compound & space group & system & method & volume [Å³/atom] \\
\hline
tetragonal BaIn$_{2}$AgZn & I4mm & - & DFT-PBEsol & 25.1 \\
trigonal ordered Rb$_{0.5}$K$_{0.5}$ZnP & P$\bar{3}$m1 & - & revTPSS & 24.7 \\
ZrNbAl4 & F-43m & - & PET-MAD-S 1.6 (machine-learned potential) & 16.5 \\
Sn3SiGe4 & Pmm2 & - & hybrid DFT (HSE06) & 26.8 \\
Y6ZnAg & I4/mmm & - & optB86b-vdW & 27.2 \\
tetragonal Ir$_{2}$Ni$_{4}$In$_{2}$BC & I4/mmm & - & SOGGA11 & 13.3 \\
trigonal Ga$_{5}$AlP$_{3}$Sb$_{3}$ & P3m1 & - & DFT-PBEsol & 24.2 \\
tetragonal ZrCo$_{2}$Si$_{2}$ & I4/mmm & - & DFT-PBEsol & 13.1 \\
cubic Cs$_{2}$NaScH$_{6}$ & Fm$\bar{3}$m & - & DFT-PBEsol & 17.5 \\
hexagonal FrScTe$_{2}$ & P6$_{3}$/mmc & - & DFT (r2SCAN) & 37.1 \\
orthorhombic SrPd$_{3}$Au$_{2}$ & Cmmm & - & OFR2 & 19.2 \\
tetragonal CaB$_{2}$C$_{2}$ & I4/mcm & - & DFT (r2SCAN) & 10.6 \\
orthorhombic ordered In$_{0.25}$Al$_{0.25}$Ga$_{0.5}$P & Pmm2 & - & GFN1-xTB (tight binding) & 22.9 \\
YTlSSe & P-6m2 & -2.4% uniaxial strain along [0001] & hybrid DFT (HSE06) & 27.4 \\
hexagonal ScAuO$_{2}$ & P6$_{3}$/mmc & biaxial ε$_{∥}$ = -1%, (0001) plane & PET-OMat-S (machine-learned potential) & 14.0 \\
rhombohedral Na$_{2}$LaO$_{6}$I & R$\bar{3}$ & biaxial ε$_{∥}$ = +1%, (11$\bar{2}$0) plane & DFT (r2SCAN) & 14.0 \\